PBE0-D3(BJ)/SMD//B3LYP-D4 predicts that the aqueous reaction HCl + Al(OH)2(NHAlF2(H2O))(H2O) → Al(OH)2(NH2)(H2O) + AlF2Cl(H2O) (undissociated molecules at 1 mol/L in pure water, no explicit solvent) (remark: checked against only a few measurements) has a reaction Gibbs energy ΔrG at 25 °C of -57.0 kJ mol⁻¹.

r2SCAN+rVV10 predicts that anatase TiO2:La,V (1 La and 1 V at Ti sites, 16-formula-unit cell) (relaxed to zero stress, lowest-energy configuration sampled, SG P1, axes as in ideal anatase, a ≤ b) (remark: this method missed its lab check; the cell is polar, so this may be a frozen ferroelectric's response) has an ω_soft (E ∥ a) of 254 cm-1, a soft-mode wavenumber along b of 267 cm-1, a polar soft-mode frequency ωSM along c of 312 cm-1, a Δε_soft/ε_ion along a of 0.30, a soft-mode fraction of the ionic dielectric tensor component ε_ion,bb of 0.24 and a fraction of the c-axis ionic permittivity due to the soft mode of 0.14.

ωB97M-V//ωB97X-D3(BJ) predicts that the gas-phase dissociative ionization e⁻ + As(NH2)(OtBu)2 → As(OtBu)2⁺ + NH2 + 2 e⁻ (remark: not checked against measurements) has a thermochemical threshold Eth(0 K) of 9.47 eV.

r2SCAN+rVV10 predicts that a free-standing wurtzite (P6_3mc) GaN(0001) slab with 6 cation layers (2×2 surface cell, 1 N³⁻ per 35 Å² added at the polarization's positive end, the same number removed at its negative end) (remark: not checked against measurements) has a mean d(M–N_3c) at the P⁻ surface of 1.86 Å and a ⟨q_Bader⟩ of N bound to 3 cations at the P− face of -1.49 e.

DFT-HSE06 predicts that a pair made of a substitutional silicon impurity at the aluminum site and an aluminum-site vacancy (Si_Al–V_Al) in aluminium nitride (charge -1, spin 1/2, about C1 symmetry, nucleus: N with 3 Al at 1.87 to 1.88 Å, with the most spin) has a principal component of A(¹⁴N) with the smallest absolute value of -7.97 MHz, a ¹⁴N A-tensor eigenvalue of intermediate magnitude of -8.09 MHz, an A(¹⁴N) principal value (largest in magnitude) of 104 MHz and a core-polarization contribution to the ¹⁴N isotropic hyperfine coupling constant of -37.0 MHz.

DFT-r2SCAN predicts that an In atom (bonded to 5 O and 1 H; to 6 O without the defect; 1.96 Å from the defect) at an O vacancy holding one H (charge +1; as H on metal; the missing O was bonded to 1 In, 1 Ga and 1 Zn; nearest metals Zn at 1.9 Å, In at 2.2 Å, In at 3.0 Å, Zn at 3.1 Å and Zn at 3.1 Å) in amorphous InGaZnO_x (In/Ga/Zn molar ratio 2/1/3) (remark: such values missed their lab check, which had only other elements; a learned potential made the glass; includes a lasting rearrangement of the glass) has a ¹¹⁵In NMR quadrupolar coupling parameter C_Q of -261 MHz and an asymmetry parameter η of the electric field gradient tensor of 0.71.

HSE06 on r2SCAN geometries gives an O atom (bonded to 3 Ga; 3.62 Å from the defect) at interstitial H (charge +1; as a hydroxyl; nearest metals Ga at 2.4 Å, Zn at 2.6 Å, Ga at 2.6 Å, Zn at 3.1 Å and Ga at 3.1 Å) in amorphous Ga-Zn-O with Ga:Zn = 5:1 (remark: such values missed their lab check; a learned potential made the glass; includes a lasting rearrangement of the glass) an oxygen-17 quadrupolar coupling C_Q of 6.54 MHz.

DFT-r2SCAN predicts that C on O's site with added H near the interface of amorphous SiO2 on amorphous InGaZnO4 (model 2) (3.7 Å into the amorphous InGaZnO4 from interface 1) (remark: one site in one model; one charge is only metastable; the glass itself may hold the carrier; includes a wider rearrangement of the stack; the same calculation in HSE06 missed its lab check) has an ε(+1/0) − E_VBM, a-InGaZnO4 of 1.67 eV.